DFT results

optB88-vdW predicts that a neutral Pd vacancy (V_{Pd}) (next to 3 Mg, 7 Pd and 2 Sb) in monoclinic MgPd₄Sb [C2/m, no. 12] (simulation box of 36 atoms) has an average DOS within approximately ±0.4 eV of the Fermi level of 0.381 states/eV per atom. DFT-HSE06 gives a neutral Te vacancy (V_{Te}) (next to 1 Ca, 3 Pb and 2 Sn) in monoclinic CaPb₂SnTe₄ [P2/m, no. 10] (simulation box of 32 atoms) a calculated widest gap in the density of states around EF of 0.928 eV and a calculated energy gap between occupied and unoccupied states of 0.928 eV. MACE-MPA-0+D3(BJ) (machine-learned potential) gives C substituting for O (site 2 of 2) in MgSiO3 post-perovskite [Cmcm] (1 in 36) an energy of substitution of 8.06 eV. DFT-HSE06 predicts that a neutral Te-on-Sb antisite (Te_{Sb}) (site 2 of 2) in orthorhombic Al₅Sb₃Te₃ [Pmm2, no. 25] (simulation box of 44 atoms) has a calculated widest gap in the density of states around EF of 1.383 eV and a calculated energy gap between occupied and unoccupied states of 0.000 eV. PET-MAD-S 1.6 (machine-learned potential) predicts that rhombohedral Ti₃NbC₂N₂ [R3m, no. 160] has a Voigt–Reuss–Hill shear modulus of 154.7 GPa, a Young's modulus (Voigt–Reuss–Hill average) of 385.1 GPa, an elastic modulus C11 of 448.9 GPa, an elastic modulus C12 of 141.1 GPa, an elastic modulus C13 of 165.9 GPa and an elastic modulus C33 of 415.4 GPa. BEEF-vdW predicts that orthorhombic TiWCo₄Ru₂Al₄ [Pmm2, no. 25] has a calculated band gap Eg of 0.00 eV. vdW-DF3-opt2 predicts that a film with its surfaces parallel to the (100) planes of HfGeTe (with a thickness of about 10 Å) has an average DOS within approximately ±0.2 eV of the Fermi level of 0.331 states/eV per atom. DFT-r2SCAN predicts that the neutral Ba self-interstitial (Baᵢ) in trigonal BaGaAl [P3m1, no. 156] (pure-element reservoirs, 54-atom supercell) has a formation enthalpy of 2.00 eV. DFT-r2SCAN predicts that Ge substituting for Al (next to 8 Al and 4 Ti) in TiMoAl6 [P4/mmm] (1 in 24) has a unit-cell edge length a of 3.788 angstrom, a length of lattice vector c of 8.432 angstrom, a doped-site bond distance d_avg, averaged over the 12 nearest neighbours of 2.777 angstrom and a volumetric strain based on volume per atom of -0.061 %. r2SCAN+SOC gives the (1 0 0) face of tetragonal Cu₂InAlTe₄ [I-42m, no. 121] (9.1 Å slab) (remark: doubtful: it includes the strain energy of another functional's geometry) a surface energy σ of 0.57 J m-2. PET-OMAD-S+D3(BJ) (machine-learned potential) gives the (0 1 0) face of monoclinic Rb₂ZrCl₄Br₂ [C2/m, no. 12] (3.6 Å slab) (remark: doubtful) a surface energy σ of 0.22 J m-2. DFT-r2SCAN gives VCoNi2Si5 [Imm2] a unit-cell edge length a of 3.788 angstrom, a length of lattice vector b of 3.796 angstrom, a length of lattice vector c of 16.20 angstrom, a ρ of 5.241 g/cc, an average nearest-neighbor distance of 2.308 angstrom and a minimum distance between any two atoms of 2.296 angstrom.